Computed values

YbPtGa [Pnma] was studied in r2SCAN, where its bulk modulus equals 107 GPa.
Ca2PtN2 [I4/mmm, no. 139] was studied in r2SCAN, where its bulk modulus equals 94 GPa.
Within r2SCAN, YSc5 [Cm, no. 8] is found to have a bulk modulus of 53 GPa.
Within r2SCAN+rVV10, C15H11NO [P-1, no. 2] is found to have a bulk modulus of 13 GPa.
Within r2SCAN+U, La3YFe4O12 [Pm, no. 6] is found to have a bulk modulus of 180 GPa.
CaLaRh4Ge4 [P4/mmm] was studied in r2SCAN, where its bulk modulus equals 120 GPa.
Hf3AlC2 MAX phase was studied in r2SCAN, where its bulk modulus equals 165 GPa.
Sc5Ag4Al [P4/mmm] was studied in r2SCAN, where its bulk modulus equals 88 GPa.
Nb2TeSe8 [I422, no. 97] was studied in r2SCAN+rVV10, where its bulk modulus equals 28 GPa.
Sc4WRu5 [P4/mmm] was studied in r2SCAN, where its bulk modulus equals 171 GPa.
ZrNb3Zn8 [P3m1] was studied in r2SCAN, where its bulk modulus equals 141 GPa.
KCdIrCl6 [P312, no. 149] was studied in r2SCAN+rVV10, where its bulk modulus equals 22 GPa.
Within r2SCAN, LaAg2Al5 [Immm] is found to have a bulk modulus of 87 GPa.
Ti2Mn2CoIrSi2 [P-4m2, no. 115] was studied in r2SCAN, where its bulk modulus equals 248 GPa.
Cu3SiSe4 [I-42m, no. 121] was studied in r2SCAN, where its bulk modulus equals 75 GPa.
Within r2SCAN, Mn4FeCo10Si5 [R-3m, no. 166] is found to have a bulk modulus of 236 GPa.